Computed values

[RPBE on r2SCAN geometries] Al-for-W substitution in amorphous W2N, mean over sites (remark: not checked against measurements; a learned potential made the glass; some hops end in hardly any well; sites were chosen for an easy hop of the host's atom): vacancy-assisted diffusion activation energy measured from the W self-diffusion value (difference of migration barriers, less the binding to the vacancy) = -0.84 eV
[r²SCAN] ZB GaAs, N(As)–v(As) center, net spin 1 μB at charge 0 and 0 μB at charge -1, in a metastable form at charge 0 (remark: one charge is never the lowest (negative U); from an extrapolated curve; such values missed their lab check): Franck–Condon shift dFC in charge state 0, from the geometry of charge state -1 = 0.48 eV